With PET-OMat corrected by r²SCAN, by classical dynamics, we obtain for SrUO4 (space group R-3m) (element: O, temperature: 1200, vacancies: 2) (remark: the mean slope of a curved Arrhenius plot) an activation energy for O diffusion with 2% O vacancies from MD with a DFT-corrected potential of 0.52 eV. Calculations on Ba2HfZrO6 (space group Fm-3m) (element: O, temperature: 1200, vacancies: 2) with PET-MAD corrected by r²SCAN, by classical dynamics yield an activation energy for O diffusion with 2% O vacancies from MD with a DFT-corrected potential of 0.82 eV. With PET-OMat corrected by r²SCAN, by classical dynamics, we obtain for Bi2UO6 (space group P-3m1) (element: O, temperature: 1200, vacancies: 2) (remark: the mean slope of a curved Arrhenius plot) an activation energy for O diffusion with 2% O vacancies from MD with a DFT-corrected potential of 0.27 eV.